1. amorphous In-Ga-Zn oxide (In:Ga:Zn = 3:1:2), Zn atom (bonded to 4 O at 1.99 to 2.06 Å), defect-free, quenched sample 5: LAK on r²SCAN geometries (remark: such values missed their lab check; a learned potential made the glass; the sign means little, as η is near 1) quadrupole coupling C_Q of ⁶⁷Zn 17.1 MHz
2. InGaZnO4 (amorphous), Zn atom (bonded to 4 O; to 3 O without the defect; 2.62 Å from the defect) at an O vacancy (charge +2; the missing O was bonded to 1 Ga and 2 Zn; nearest metals Zn at 1.9 Å, Ga at 2.1 Å, Zn at 2.6 Å, Zn at 2.8 Å and Zn at 3.3 Å): r²SCAN (remark: such values missed their lab check; a learned potential made the glass) quadrupole coupling C_Q of ⁶⁷Zn -29.7 MHz, field-gradient asymmetry η 0.47